Simulation summary

vdW-DF-cx predicts that MnIrO4 (manganese iridium oxide) [P21] has a net magnetic moment μ of 0.39 μB/atom.
GAM gives Ni4Si (nickel silicide) [P4/nmm] (on the lattice of Pt4Si) a net magnetic moment μ of 0.25 μB/atom.
PBEsol+SOC gives GdBaO6I [P312] a net magnetic moment μ of 0.77 μB/atom.
LAK predicts that VCsAs2O7 [C2] (+1.5% biaxial strain in the (010) plane) has a net magnetic moment μ of 0.18 μB/atom.
r²SCAN gives Li2MnSnS4 [Pc] a net magnetic moment μ of 0.62 μB/atom.
MS-PBEl gives Mg2MnSe3 (magnesium manganese selenide) [Imm2] (spins parallel) a net magnetic moment μ of 0.83 μB/atom.
GGA-PBEsol gives the Mn-Ni-Ga compound MnNi6Ga [P4/mmm] a net magnetic moment μ of 0.63 μB/atom.
HSE gives NiTeBr [R3m] (on the lattice of RhTeBr) a net magnetic moment μ of 0.33 μB/atom.